crystal	space group	theory	G-modulus [GPa]	tensile modulus [GPa]	ν	density [g/cm3]	bulk modulus of elasticity [GPa]	universal elastic anisotropy index
AgSe₄Sn₃	Cmmm	r2SCAN+rVV10	22.9	61.3	0.34	6.55	62.5	1.2